Simulation summary

AgAuSr [No. 62]
functional: r2SCAN+SOC
computed energy gap: 0.00 eV

SnAgLu(11-20) [No. 186], 9.2 Å thin film
functional: PBEsol
electronic DOS in a window of about ±0.2 eV centered on the Fermi energy: 0.340 states/eV per atom

Mg2SiO4 [Cmc21], Cu substituting for Si, 1 in 6
functional: r²SCAN
total spin moment per cell: 1 μ_B
maximum atom-resolved spin moment: 0.511 μ_B

Zn₃NiLa₂ [No. 25], cadmium atom occupying a zinc lattice site (next to 1 Ni and 2 Zn), on 1 of 12 sublattice sites
functional: BEEF-vdW
substitutional energy: 0.16 eV

Sn₄CoMn(100) [No. 97], 12.9 Å thin film
functional: PBEsol
net spin moment: 0.50 μ_B/atom

PtCo₂Ir(11-20) [No. 166], 6.6 Å thin film
functional: PBEsol
computed energy gap: 0.00 eV

PdRh₅Mn₆(010) [No. 65], 19.1 Å thin film
functional: PBEsol
electronic DOS in a window of about ±0.2 eV centered on the Fermi energy: 0.856 states/eV per atom
near-E_F spin polarization: 48.17 %
maximum atom-resolved spin moment: 3.861 μ_B

In₂ZnPd₃ [No. 123]
functional: SevenNet-l3i5 (machine-learned potential)
remark: doubtful: it relaxed to a cell whose proportions differ from the given one's by over 8%
stiffness matrix element C11: 120.8 GPa
stiffness matrix element C12: 120.9 GPa
stiffness matrix element C13: 117.9 GPa
stiffness matrix element C33: 134.8 GPa
stiffness matrix element C44: 25.86 GPa

HgCd₂Te₃(010) [No. 44], 6.9 Å thin film
functional: PBEsol
E_surf: 0.29 J/m²

OsCoF₆(11-20) [No. 148], 5.2 Å thin film
functional: LDA+U
IP: 7.29 eV

matlockite-type BaFI [No. 129], neutral iodine vacancy, cell size N_atoms = 24
functional: PBEsol
maximum atom-resolved spin moment: 0.014 μ_B

SnAuCu(110) [No. 216], 10.7 Å thin film
functional: TM
electron work function: 4.58 eV

AgAl [P4/nmm], (100) surface, 5.7 Å film
functional: TASK
electronic DOS in a window of about ±0.2 eV centered on the Fermi energy: 0.349 states/eV per atom

PtK₂Sb₂(100) [No. 63], 13.8 Å thin film
functional: r²SCAN
remark: doubtful: the cells may differ in a second way, such as a distortion that only some of them made, so their differences needn't come from the stated change
computed smallest direct gap: 0.679 eV

HfWCr4 [F-43m], Ti substituting for Cr, 1 in 16
functional: MACE-MPA-0 (machine-learned potential)
substitutional energy: 0.29 eV

Zn₃Cu₂Ta(110) [No. 123], 8.0 Å thin film
functional: HSEsol+SOC
electronic DOS in a window of about ±0.2 eV centered on the Fermi energy: 0.356 states/eV per atom

InTi₄, (010) film, ~8 Å thick ({001} of the parent tetragonal lattice)
functional: WC
remark: doubtful: the cells may be in different spin or electronic states, so their differences needn't come from the stated change
electron work function: 3.23 eV

Ca2WO5 [C2], (001) surface, 16.1 Å film
functional: r²SCAN
IP: 5.54 eV

Ir₂Ti₃Ge₃ [No. 189]
functional: r²SCAN
lattice constant a: 7.073 Å
lattice parameter c: 2.919 Å
density ρ: 9.793 g/cm^3
average nearest-neighbor distance: 2.604 Å
minimum distance between any two atoms: 2.552 Å

CrWB [No. 71], neutral tungsten vacancy, cell size N_atoms = 30
functional: r²SCAN
largest host-atom relaxation distance: 0.077 Å

Al₄Cr₃ [No. 139]
functional: r²SCAN
computed energy gap: 0.00 eV

Zn₃Cu₂Ni(10-10) [No. 164], 3.5 Å thin film
functional: r²SCAN
E_surf: 1.53 J/m²

RhKTe₂ [No. 160], platinum atom occupying a rhodium lattice site, on 1 of 7 sublattice sites
functional: MS0
remark: doubtful: it includes the strain energy of another functional's geometry
substitutional energy: 0.84 eV

SnPd [No. 194]
functional: HISS
electronic DOS in a window of about ±0.2 eV centered on the Fermi energy: 0.383 states/eV per atom
mean Fermi speed: 10.12 10⁵ m/s